First-principles data

Y2Zn2Pb (P4/mbm) | r2SCAN+SOC | DOS near E$_{F}$ (about ±0.4 eV) 0.475 states/eV per atom
PdBe$_{12}$ (I4/mmm, tetragonal), neutral hydrogen at an interstitial site, 52-atom simulation cell | vdW-DF-cx | DOS near E$_{F}$ (about ±0.4 eV) 0.154 states/eV per atom
W$_{2}$Ta$_{2}$S$_{7}$Te (P3m1, trigonal) | DFT-LDA | DOS near E$_{F}$ (about ±0.4 eV) 0.364 states/eV per atom
Sb2AsS2 (C2/m), Zn substituting for Sb (3-fold site), 1 in 12 | rVV10 | DOS near E$_{F}$ (about ±0.4 eV) 0.242 states/eV per atom
Nb$_{4}$Ti$_{3}$Ta$_{2}$ (Fmmm, orthorhombic) | MS-B86bl | DOS near E$_{F}$ (about ±0.4 eV) 1.575 states/eV per atom
tricopper silicide (C2/m, monoclinic), bismuth dopant on a silicon site, 1/8 substitution | r²SCAN | DOS near E$_{F}$ (about ±0.4 eV) 0.292 states/eV per atom
Pt$_{4}$RhPdTa$_{6}$ (I4/mmm, tetragonal) | MS0 | DOS near E$_{F}$ (about ±0.4 eV) 0.557 states/eV per atom
diplatinum silicide (P31m, trigonal) | rev-vdW-DF2 | DOS near E$_{F}$ (about ±0.4 eV) 0.220 states/eV per atom
SnSi3 (P3m1), Ge substituting for Sn (site 2 of 2), 1 in 8 | GGA-PBEsol | DOS near E$_{F}$ (about ±0.4 eV) 0.096 states/eV per atom
InAg$_{2}$Zr (Fm$\bar{3}$m, cubic) | r2SCAN-L | DOS near E$_{F}$ (about ±0.4 eV) 0.406 states/eV per atom
Zn$_{3}$WZr$_{4}$ (P4/mmm, tetragonal), aluminum dopant on a zinc site (next to 1 W, 5 Zn and 8 Zr), 1/12 substitution | r²SCAN | DOS near E$_{F}$ (about ±0.4 eV) 0.639 states/eV per atom
ZnPd$_{4}$Ti$_{2}$Mg (R$\bar{3}$m, rhombohedral), neutral palladium antisite on the magnesium site, 32-atom simulation cell | HISS | DOS near E$_{F}$ (about ±0.4 eV) 0.577 states/eV per atom